Hf2Ti3N4 (P-3m1), O(N) (site 2 of 2), substituted fraction x = 1/16; DFT (r2SCAN); substitutional energy: -1.50 eV
ordered CdTe0.25Se0.75 (P-43m); bond-order (force field); max. Γ phonon freq. (computed cell): 223.2 cm-1; alloy formation enthalpy from the F-43m parent compounds CdSe and CdTe: 4.681 meV atom⁻¹
Co2BiO6 (P-31m); DFT-PBEsol; electronic density of states near the Fermi level (within about 0.2 eV): 0.615 states/eV per atom; spin polarization near EF: -50.67 %; G_Hill: 76.83 GPa; Hill Young's modulus EH: 194.4 GPa; single-crystal elastic constant C11: 291.9 GPa; single-crystal elastic constant C12: 117.8 GPa
GeSi2 (I41/amd), (001) surface, H-capped slab of thickness 12.4 Å; hybrid DFT (HSE06); ionization potential: 5.20 eV
TaPdTe2 (P21/c), atomically thin sheet, 2 layers thick; rVV10 (remark: doubtful); electronic density of states near the Fermi level (within about 0.2 eV): 0.489 states/eV per atom
Sc5Fe (P-1); DFT-PBEsol; electronic density of states near the Fermi level (within about 0.4 eV): 1.190 states/eV per atom; G_Hill: 34.10 GPa; Hill Young's modulus EH: 87.12 GPa; Poisson's ratio (Voigt–Reuss–Hill average): 0.277; speed of sound (longitudinal, polycrystalline): 5.426 km/s; polycrystalline transverse sound velocity: 3.012 km/s
ScAsTe (Pnma), (010) surface, film thickness 3.9 Å; MACE-MPA-0 (machine-learned potential); E_surf: 0.42 J/m²
ordered Sn0.25Si0.25Ge0.5 (Amm2); SCAN+rVV10; calculated energy gap between occupied and unoccupied states: 0.040 eV
ZrNb2CN2 (P-3m1), Pb(Zr), substituted fraction x = 1/4; HSE03+SOC; electronic density of states near the Fermi level (within about 0.4 eV): 0.298 states/eV per atom
IrNi2Zn4 (I4/mmm), Ru(Ir), substituted fraction x = 1/4; DFT (r2SCAN); substitutional energy: 0.76 eV
Cs2TlSb (P21/m); DFT-PBEsol (remark: without LO-TO splitting); maximum zone-center phonon frequency (no LO-TO splitting): 117 cm-1
ZrCu4Al8 (C2/m); HSEsol; electronic density of states near the Fermi level (within about 0.4 eV): 0.276 states/eV per atom
YMnAu4 (P4/mmm), (110) surface, film thickness 10.0 Å; DFT (LDA) (remark: doubtful: it includes the strain energy of another functional's geometry); E_surf: 1.45 J/m²
AsSBr (P21/m), atomically thin sheet, 1L; DFT (LDA); ionization potential: 6.41 eV
Ba3OS2 (P-3m1), Va(Ba)^{0} (next to 6 S), supercell of 24 atoms; DFT (r2SCAN); total magnetization of the cell: 2 Bohr magnetons; maximum site-projected spin moment: 0.166 Bohr magnetons
BaPd4B (Pnma), (001) surface, 17.9 Å film; r2SCAN+SOC; electronic density of states near the Fermi level (within about 0.2 eV): 0.273 states/eV per atom
NiPdAl2Pb2 (P-4m2); vdW-DF3-opt2; electronic density of states near the Fermi level (within about 0.4 eV): 0.344 states/eV per atom
NbCo2Te3 (P21/m), neutral Co interstitial, 24-atom cell; HISS; total magnetization of the cell: 13.88 Bohr magnetons; maximum site-projected spin moment: 1.963 Bohr magnetons
ordered Sn0.3Ge0.4Si0.3 (Imm2), Sb(Sn) (site 2 of 3), substituted fraction x = 1/9; DFT (r2SCAN); a-axis length: 4.159 Å; b-axis length: 4.159 Å; unit-cell edge length c: 29.53 Å; avg. dopant–NN distance (4 neighbors): 2.634 Å; ΔV_atom/V_atom: 0.527 %
RuRh2NiAl4 (P4mm), (110) surface, film thickness 8.4 Å; DFT (r2SCAN); calculated energy gap: 0.00 eV
Rh3NiZn4 (P4/mmm), Au substituting for Ni, 1 in 4; TM (remark: doubtful: it includes the strain energy of another functional's geometry); substitutional energy: 0.07 eV
Ta3Ge2 (P4/mbm), (100) surface, film thickness 6.8 Å; DFT-PBEsol; E_surf: 2.36 J/m²
Nb4RuRhAl6 (P-3m1); DFT (r2SCAN); B0: 177 GPa
Zr4N3 (I4/mmm), (100) surface, 4.5 Å film; r2SCAN+D3(BJ); E_surf: 1.87 J/m²